Computed values

At the r2SCAN shifted to the HSE06 gap level, Sm2GeB2O8 (Pbcn) shows a refractive index at long wavelengths of 1.83, an electronic permittivity of 3.36, a refractive index at 589 nm of 1.85, a birefringence at long wavelengths of 0.043, a birefringence at 589 nm of 0.045 and a Abbe number of 62.
According to r2SCAN+rVV10 shifted to the HSE06 gap, BaCaCdBr6 (P-31c) has a refractive index at long wavelengths of 1.81, an electronic permittivity of 3.26, a refractive index at 589 nm of 1.84, a birefringence at long wavelengths of 0.010, a birefringence at 589 nm of 0.011 and a Abbe number of 30.
According to r2SCAN shifted to the HSE06 gap, TlCr3Se5 (C2/m) has a refractive index at long wavelengths of 3.24, an electronic permittivity of 10.5, a refractive index at 589 nm of 4.11, a birefringence at long wavelengths of 0.150, a birefringence at 589 nm of 0.384 and an onset of direct absorption at 1 per μm of 1.75 eV.
According to r2SCAN+U shifted to the HSE06 gap, MgV3O(PO4)3 (P2_1/m) has a refractive index at long wavelengths of 1.77, an electronic permittivity of 3.14, a refractive index at 589 nm of 1.81, a birefringence at long wavelengths of 0.056, a birefringence at 589 nm of 0.070 and an onset of direct absorption at 1 per μm of 3.38 eV.
According to r2SCAN shifted to the HSE06 gap, LiTlZrF6 (P-31c) has a refractive index at long wavelengths of 1.55, an electronic permittivity of 2.42, a refractive index at 589 nm of 1.57, a birefringence at long wavelengths of 0.001, a birefringence at 589 nm of 0.001 and a Abbe number of 46.
According to r2SCAN+rVV10 shifted to the HSE06 gap, Cs2AgSb (Cmcm) has a refractive index at long wavelengths of 2.59, an electronic permittivity of 6.73, a refractive index at 589 nm of 3.34, a birefringence at long wavelengths of 0.371, a birefringence at 589 nm of 1.027 and an onset of direct absorption at 1 per μm of 1.96 eV.
According to r2SCAN+rVV10 shifted to the HSE06 gap, SrPbSiS4 (P21/m) has a refractive index at long wavelengths of 2.45, an electronic permittivity of 6.00, a refractive index at 589 nm of 2.59, a birefringence at long wavelengths of 0.097, a birefringence at 589 nm of 0.120 and a Abbe number of 13.
At the r2SCAN+rVV10 shifted to the HSE06 gap level, Sr2GaAsSe5 (Cmc2_1) shows a refractive index at long wavelengths of 2.89, an electronic permittivity of 8.34, a refractive index at 589 nm of 3.37, a birefringence at long wavelengths of 0.357, a birefringence at 589 nm of 0.667 and an onset of direct absorption at 1 per μm of 2.28 eV.